Computed values

| Crystal | Space group | System | Theory | Remark | Result |
|---|---|---|---|---|---|
| tetragonal VGe₂ | I4/mmm, No. 139 | - | HSEsol | - | DOS within ~0.2 eV of EF 0.318 states/eV per atom; average Fermi velocity 6.581 10⁵ m/s |
| orthorhombic Ni₂MgAs | Cmcm, No. 63 | - | r²SCAN | - | DOS within ~0.2 eV of EF 0.459 states/eV per atom |
| VPt7 | I4/mmm | (100) surface, 7.8 Å film | HSE | - | DOS within ~0.2 eV of EF 0.556 states/eV per atom; spin polarisation near the Fermi level 14.45 %; largest on-site spin moment 2.165 μ_B |
| tetragonal Ag₂BaGe₂ | I4/mmm, No. 139 | (100)-oriented surface, 4.6 Å film | PBEsol+D3(BJ) | - | DOS within ~0.2 eV of EF 0.696 states/eV per atom |
| tetragonal Ir₈W | I4/mmm, No. 139 | (001)-oriented surface, 7.7 Å film | LDA | - | DOS within ~0.2 eV of EF 1.275 states/eV per atom |
| tetragonal Ni₂Pd₅ | I4/mmm, No. 139 | (100)-oriented surface, 4.0 Å film | r²SCAN | - | DOS within ~0.2 eV of EF 1.064 states/eV per atom; spin polarisation near the Fermi level -56.22 %; largest on-site spin moment 1.004 μ_B |
| trigonal Mo₃TaTi₂ | P3m1, No. 156 | - | r2SCAN+SOC | - | DOS within ~0.2 eV of EF 0.920 states/eV per atom |
| tetragonal AlAu₄Y₅ | P4/mmm, No. 123 | (110)-oriented surface, 10.1 Å film | r2SCAN+SOC | doubtful | DOS within ~0.2 eV of EF 0.684 states/eV per atom |
| cubic GaCoRuZr | F4̄3m, No. 216 | (110)-oriented surface, 10.8 Å film | GGA-PBEsol | - | DOS within ~0.2 eV of EF 0.578 states/eV per atom |
| rhombohedral ordered InP₀.₆As₀.₄ | R3̄m, No. 166 | - | r2SCAN-L | - | DOS within ~0.2 eV of EF 0.481 states/eV per atom |
| tetragonal Zn₂Pd₂Ca | I4/mmm, No. 139 | (100)-oriented surface, 6.1 Å film | r²SCAN | doubtful | DOS within ~0.2 eV of EF 0.372 states/eV per atom |
| FeCoPdNi | P4mm | (110) surface, 5.4 Å film | vdW-DF-C09 | - | DOS within ~0.2 eV of EF 1.195 states/eV per atom; spin polarisation near the Fermi level -75.30 %; largest on-site spin moment 3.125 μ_B |
| tetragonal Ag₄Pd₅Pt | P4/mmm, No. 123 | - | r2SCAN+SOC | doubtful | DOS within ~0.2 eV of EF 0.651 states/eV per atom |
| TiVCrMn | P4mm | (110) surface, 10.2 Å film | HSE12s | doubtful: a missing or small moment may come from starting with too little spin, or none | DOS within ~0.2 eV of EF 0.731 states/eV per atom |
| tetragonal CuAg₇ | P4/mmm, No. 123 | (110)-oriented surface, 6.1 Å film | r²SCAN | doubtful | DOS within ~0.2 eV of EF 0.335 states/eV per atom |
| tetragonal In₂AuPd | P4/mmm, No. 123 | (110)-oriented surface, 7.0 Å film | r²SCAN | doubtful: the k-mesh, or the interpolation on it, may be too coarse | DOS within ~0.2 eV of EF 0.363 states/eV per atom |
| trigonal SnGa₂Au₂Sr | P3̄m1, No. 164 | (112̄0)-oriented surface, 9.0 Å film | HSE12s | - | DOS within ~0.2 eV of EF 0.358 states/eV per atom |
| monoclinic Ni₅Pt₆Mn | P2/m, No. 10 | (001)-oriented surface, 12.9 Å film | HISS | doubtful: the cells may be in different spin or electronic states, so their differences needn't come from the stated change | DOS within ~0.2 eV of EF 0.245 states/eV per atom; spin polarisation near the Fermi level -1.58 % |
| CrTi2Te4 | C2/m | - | r²SCAN | - | DOS within ~0.2 eV of EF 0.745 states/eV per atom; spin polarisation near the Fermi level 7.63 %; largest on-site spin moment 3.427 μ_B |
| YNbSi | I4/mmm | (001) surface, 15.5 Å film | r2SCAN+SOC | - | DOS within ~0.2 eV of EF 0.763 states/eV per atom |
| trigonal Ga₃Fe₂ | P3̄m1, No. 164 | - | HSEsol | - | DOS within ~0.2 eV of EF 0.178 states/eV per atom; spin polarisation near the Fermi level -1.68 %; largest on-site spin moment 2.757 μ_B |
| BaRu2BP | I4mm | (100) surface, 6.0 Å film | r²SCAN | - | DOS within ~0.2 eV of EF 0.538 states/eV per atom |
| monoclinic Al₄Ni₂NbTa | Cm, No. 8 | (010)-oriented surface, 7.5 Å film | r²SCAN | - | DOS within ~0.2 eV of EF 0.658 states/eV per atom |
| AlCe | - | (110) film, about 9 Å thick, with La for the outermost Ce | GGA-PBEsol | - | DOS within ~0.2 eV of EF 2.348 states/eV per atom; spin polarisation near the Fermi level 43.61 %; largest on-site spin moment 0.665 μ_B |